bare Ta(110), reaction AlMe3 → AlMe2* + Me* (dissociative adsorption), 1.23 nm² cell by r2SCAN+rVV10 => Bader charge of the reacting Ta atom at the transition state 0.18 e, Bader charge of the reacting Al atom at the transition state 1.64 e, Bader charge of the reacting C atom at the transition state -0.76 e